First-principles data

LiTeOF5 (C2/m, No. 12); DD-r2SCANH with spin-orbit coupling; difference between the lowest direct and fundamental band gaps (E_dir − Eg) in DD-r2SCANH 0.02 eV
MnC3S (C2/m, No. 12); r²SCAN; net spin moment 0.00 μB per atom
Zn3Pt2Ba (Cmcm, No. 63); r²SCAN; incompressibility 76 GPa
GaAlTe2 (Pna21); r2SCAN+D4; E_form -0.29 eV/atom
Ca2AuBi (Amm2); r2SCAN+rVV10; ρ 7.14 g/cc; formation energy with respect to competing phases 96 meV atom⁻¹; E_coh 3.56 eV/atom; total DOS at the Fermi energy 0.45 per eV per atom
IOF (P212121, No. 19); r2SCAN+rVV10; E_form -0.74 eV/atom
Th4Ni3Pt (Pmc21); r²SCAN; ρ 12.02 g/cc; formation energy with respect to competing phases 14 meV atom⁻¹; E_coh 6.03 eV/atom; total DOS at the Fermi energy 0.70 per eV per atom
VMn2O6 (P42/mnm, No. 136); r²SCAN; largest site-resolved magnetic moment 2.45 μ_B; μ_0M_s 0.00 T; min(E_non-FM) − EFM -6 meV per magnetic atom
VUAgO6 (P21/c, No. 14); r2SCAN+U; ρ 6.25 g/cc; formation energy with respect to competing phases -3 meV atom⁻¹
KScC2O6 (R-3m, No. 166); r²SCAN; E_form -2.26 eV/atom
Se8S2Cl4 (P1, No. 1); r2SCAN+rVV10; calculated Eg^dir 1.75 eV
SOCl2 (P-1, No. 2); rev-vdW-DF2; E_form -0.68 eV/atom
CaFe2O4-type Co2CaO4; r2SCAN+U; modulus of rigidity 134 GPa; E 332 GPa
ZnCsN (Cmcm, No. 63); r²SCAN; volume 30.2 Å^3/atom
Cs2PdAu2C4N4 (P-1, No. 2); r2SCANh; E_form -0.01 eV/atom
CdAuTb2 (P4/mmm, No. 123); r²SCAN; ρ 10.63 g/cc; formation energy with respect to competing phases 20 meV atom⁻¹; total DOS at the Fermi energy 0.65 per eV per atom
CrSrSiO4 (C2/c, No. 15); r2SCAN+U; largest site-resolved magnetic moment 3.02 μ_B; μ_0M_s 0.00 T; min(E_non-FM) − EFM -13 meV per magnetic atom
Cs2SiAs2 (Ibam, No. 72); HSEsol; calculated Eg^dir 2.18 eV; ρ 4.25 g/cc; formation energy with respect to competing phases -115 meV atom⁻¹
Cs3AsO4 (I-43m, No. 217); r²SCAN; E_form -1.73 eV/atom [experiment: Cs3AsO4 (phase not stated): formation enthalpy = -1668.5 kJ/mol, or -2.1616 eV/atom (298.15 K)]
Ba(OH)2·H2O (Pm); r2SCAN+rVV10; E_form -1.62 eV/atom [experiment: Ba(OH)2(H2O) (phase not stated): formation enthalpy = -299 kcal/mol, or -1.621 eV/atom (298 K)]
HfCs2O3 (Cmcm, No. 63); HSE; calculated Eg^dir 5.40 eV; calculated band gap including spin-orbit coupling 5.35 eV; ρ 6.27 g/cc; formation energy with respect to competing phases -59 meV atom⁻¹
Tl4TeO5 (P-1, No. 2); HISS; calculated Eg (HISS) 2.08 eV; calculated excess of the smallest direct bandgap over the fundamental bandgap at the HISS level 0.00 eV
wurtzite MnO, start: HSE06; spin-polarised G₀W₀@HSE06; height of the lowest empty d state above the conduction band bottom from one-shot GW on top of HSE06 3.43 eV
NbCsF6 (R3m, No. 160); GGA-PBE; net spin moment 0.00 μB per atom